Q: What does r2SCAN+rVV10 and r2SCAN give for Tl3NbS4 (I-43m)?
A: The highest longitudinal piezoelectric constant e is 0.58 C/m2, the hydrostatic piezoelectric strain coefficient (magnitude) is 0.0 pC/N and the max. thickness-mode k² is 6.5 %.

Q: What does r2SCAN and HSE06 give for melilite-type Be2Gd2GeO7?
A: The highest longitudinal piezoelectric constant e is 0.26 C/m2, the max. longitudinal piezo coefficient d is 1.5 pC/N, the largest shear piezoelectric modulus d is 3.0 pC/N, the hydrostatic piezoelectric strain coefficient (magnitude) is 0.0 pC/N, the maximum longitudinal piezoelectric voltage coefficient g33* is 14.4 mV m/N and the max. thickness-mode k² is 0.2 %.

Q: What does DFT (r2SCAN) give for Al5P3Se3 (Pmm2)?
A: The highest longitudinal piezoelectric constant e is 0.20 C/m2, the max. longitudinal piezo coefficient d is 2.2 pC/N, the largest shear piezoelectric modulus d is 4.9 pC/N, the hydrostatic piezoelectric strain coefficient (magnitude) is 0.8 pC/N, the maximum longitudinal piezoelectric voltage coefficient g33* is 28.9 mV m/N and the max. thickness-mode k² is 0.4 %.

Q: What does r2SCAN+rVV10 and r2SCAN give for LiInSe2 (Pna21)?
A: The highest longitudinal piezoelectric constant e is 0.26 C/m2, the max. longitudinal piezo coefficient d is 6.4 pC/N, the largest shear piezoelectric modulus d is 11.9 pC/N, the hydrostatic piezoelectric strain coefficient (magnitude) is 0.7 pC/N, the maximum longitudinal piezoelectric voltage coefficient g33* is 82.7 mV m/N and the max. thickness-mode k² is 1.4 %.